First-principles data

With LDA, we obtain for the (010) surface of ordered GeS$_{0.5}$Se$_{0.5}$ (Cm) (thickness t = 3.8 Å) (remark: doubtful: it includes the strain energy of another functional's geometry) a surface energy of 0.4 J/m2. Calculations on the (11$\bar{2}$0) surface of ordered Mg$_{0.5}$Zn$_{0.5}$S$_{0.5}$Se$_{0.5}$ (P3m1) (thickness t = 6.0 Å) with LDA (remark: doubtful: it includes the strain energy of another functional's geometry) yield a surface energy of 0.5 J/m2. With GGA-PBEsol, we obtain for the (001) surface of CuS2 (Pa-3) (8.6 Å film) a surface energy of 0.3 J/m2. Calculations on the (010) surface of AsGa$_{3}$P$_{2}$ (Imm2) (thickness t = 17.5 Å) with r²SCAN (remark: doubtful: it includes the strain energy of another functional's geometry) yield a surface energy of 0.9 J/m2. Calculations on the (100) surface of O$_{4}$TaV (Cmmm) (thickness t = 13.1 Å) with CHGNet 0.3.0 (machine-learned potential) yield a surface energy of 1.0 J/m2. Calculations on the (11$\bar{2}$0) surface of As$_{2}$O$_{6}$Sr (P$\bar{3}$1m) (thickness t = 4.9 Å) with GGA-PBE (remark: doubtful: it includes the strain energy of another functional's geometry) yield a surface energy of 0.6 J/m2. With PET-MAD-S 1.6 (machine-learned potential), we obtain for the (110) surface of stishovite (O$_{2}$Si) (thickness t = 8.9 Å) a surface energy of 1.5 J/m2. In experiments on O2Si (phase not stated), the mean surface energy is 0.307 J/m² (silica). Calculations on the (110) surface of AuGaLi (F$\bar{4}$3m) (thickness t = 14.9 Å) with RPBE+D3 (remark: doubtful: it includes the strain energy of another functional's geometry) yield a surface energy of 1.0 J/m2. With GGA-PBEsol, we obtain for the (110) surface of half-Heusler InLiSn (thickness t = 7.1 Å) a surface energy of 0.6 J/m2. Calculations on the (10$\bar{1}$0) surface of ordered W$_{0.5}$Mo$_{0.5}$N (P$\bar{3}$m1) (thickness t = 4.9 Å) with GGA-PBEsol yield a surface energy of 2.0 J/m2. With GGA-PBEsol, we obtain for the (10$\bar{1}$0) surface of Al$_{2}$Zn (P$\bar{3}$m1) (thickness t = 9.7 Å) a surface energy of 1.0 J/m2. Calculations on the (0001) surface of K$_{3}$P (P6$_{3}$/mmc) (thickness t = 14.6 Å) with GGA-PBEsol (remark: doubtful: it includes the strain energy of another functional's geometry) yield a surface energy of 0.2 J/m2.